DFT results

| formula | case | method | remark | result |
|---|---|---|---|---|
| the reaction Rh(Me-amd)(CO)2* → Rh(CH3NC(CH3)NCH2)(CO)2* + H* on Rh(111) precovered with 11.4 Al per nm² | 1.57 nm² cell, Me-amd: N,N'-dimethylacetamidinate | r2SCAN+rVV10//rev-vdW-DF2 | the same calculation in rev-vdW-DF2 missed its lab check on clean surfaces' barriers; the surface itself rearranges; the layer rearranges into a higher form than its reference, and a lower one may exist; an adsorbed state may be short-lived; it may split as it lands; the layer has a lower arrangement that the search missed; the search may have missed a lower arrangement of the layer; the slab's lower magnetic state isn't used | activation barrier from the adsorbed reactant 1.04 eV |
| reaction AlH3(N(CH3)3)* → AlH3* + N(CH3)3* on Ru(0001) precovered with 3.1 Me-amd per nm² | 1.59 nm² cell, Me-amd: N,N'-dimethylacetamidinate | r2SCAN+rVV10//rev-vdW-DF2 | the same calculation in rev-vdW-DF2 missed its lab check on clean surfaces' barriers; the barrier may be too high, as the path starts above the reactants' lowest state | activation barrier from the adsorbed reactant 0.89 eV; energy of the transition state relative to the gas-phase reactant -1.99 eV |
| Ni(CO)* → Ni* + CO* (NiSi2(111), Si-terminated, precovered with 10.4 Si nm⁻²) | lateral cell area: 1.15 nm² | RPBE//rev-vdW-DF2 | the surface itself rearranges | activation barrier from the adsorbed reactant 1.44 eV; reverse activation barrier from the separately adsorbed products 0.34 eV |
| reaction Co(iPr-dad)2* → Co(CH3CH(CH3)NCHCNCH(CH3)CH3)(iPr-dad)* + H* on Co/Si-terminated CoSi(100) precovered with 20.5 Co per nm² | 1.56 nm² cell, iPr-dad: 1,4-diisopropyl-1,4-diazabutadiene | rev-vdW-DF2 | this method missed its lab check on clean surfaces' barriers; the surface itself rearranges; DFT didn't follow the whole path | activation barrier from the adsorbed reactant 0.60 eV; energy of the transition state relative to the gas-phase reactant -3.98 eV |
| reaction Si3H8* → SiH3SiHSiH3* + H* on Si-terminated CoSi2(111) precovered with 2.7 Me-amd per nm² | 1.49 nm² cell, Me-amd: N,N'-dimethylacetamidinate | r2SCAN+rVV10//rev-vdW-DF2 | the same calculation in rev-vdW-DF2 missed its lab check on clean surfaces' barriers; the layer has a lower arrangement that the search missed; the surface itself rearranges; the layer rearranges into a higher form than its reference, and a lower one may exist | activation barrier from the adsorbed reactant 0.87 eV; energy of the transition state relative to the gas-phase reactant 0.35 eV |
| reaction Cu(P(CH3)3)(Cp)* → Cu(P(CH3)3)* + (Cp)* on Al-terminated θ-CuAl2(001) precovered with 15.9 Al per nm² | lateral cell area: 1.83 nm² | RPBE//rev-vdW-DF2 | an adsorbed state may be short-lived; the saddle has no imaginary mode on a rigid slab; the saddle is mainly another motion than the bond's breaking | activation barrier from the adsorbed reactant 0.15 eV |
| Ru(C6H6)* → Ru* + C6H6* (RuAl(100), Al-terminated, precovered with 9.3 Al nm⁻²) | lateral cell area: 1.07 nm² | rev-vdW-DF2 | this method missed its lab check on clean surfaces' barriers; only an estimate, as no saddle converged | activation barrier from the adsorbed reactant 1.17 eV; reverse activation barrier from the separately adsorbed products 0.34 eV |
| splitting of CH3N(CH3)CHCH2* into N(CH3)2* and CH2CH* on the (010) face of NiSi terminated by nickel and silicon (b the shortest axis, c the longest) | - | RPBE//rev-vdW-DF2 | - | activation barrier from the adsorbed reactant 0.99 eV; energy of the transition state relative to the gas-phase reactant 0.27 eV |